Q: What does LAK with a full core hole on r2SCAN geometries give for a hydroxyl's O at interstitial H (charge +1) in a-InGaZnO (In:Ga:Zn = 2:1:3) (remark: such values missed their lab check; a learned potential made the glass; some sites include a lasting rearrangement of the glass)?
A: The O K-edge centroid scatter (1σ, 29 sites) is 0.26 eV, the spectral centroid E$_{c}$ of the O K-edge absorption over 528–548 eV at 1 eV broadening, calibrated using the measured ZnO peak and averaged over the 8 sites with 2 In + 1 Zn coordination is 539.18 eV, the center of gravity of the O K-edge absorption from 528 to 548 eV (mean of the 3 sites coordinated to 3 In, 1 eV broadening, energy scale calibrated to the measured ZnO peak) is 539.23 eV, the normalized first moment of the O K-edge absorption spectrum over 528–548 eV (1 eV broadening, calibrated to the measured ZnO peak, 5-site average for O bound to 1 In, 1 Ga and 1 Zn) is 539.42 eV, the spectral centroid E$_{c}$ of the O K-edge absorption over 528–548 eV at 1 eV broadening, calibrated using the measured ZnO peak and averaged over the 5 sites with 1 In + 2 Zn coordination is 539.52 eV and the center of gravity of the O K-edge absorption from 528 to 548 eV (mean of the 5 sites coordinated to 3 Zn, 1 eV broadening, energy scale calibrated to the measured ZnO peak) is 539.53 eV.

Q: What does r2SCAN with half a core hole give for the O atom (of those within 4 Å) whose 1s level changes most at an O vacancy (charge +2) in a-InGaZnO (In:Ga:Zn = 3:1:1) (remark: such values missed their lab check; a learned potential made the glass; some sites aren't minima in HSE06; some sites include a lasting rearrangement of the glass)?
A: The O K-edge centroid scatter (1σ, 34 sites) is 0.34 eV, the normalized first moment of the O K-edge absorption spectrum over 528–548 eV (1 eV broadening, calibrated to the measured ZnO peak, 5-site average for O bound to 2 In, 1 Ga and 1 Zn) is 538.51 eV, the center of gravity of the O K-edge absorption from 528 to 548 eV (mean of the 4 sites coordinated to 3 In, 1 eV broadening, energy scale calibrated to the measured ZnO peak) is 538.19 eV, the center of gravity of the O K-edge absorption from 528 to 548 eV (mean of the 4 sites coordinated to 4 In, 1 eV broadening, energy scale calibrated to the measured ZnO peak) is 538.08 eV and the normalized first moment of the O K-edge absorption spectrum over 528–548 eV (1 eV broadening, calibrated to the measured ZnO peak, 5-site average for O bound to 1 In, 1 Ga and 1 Zn) is 538.83 eV.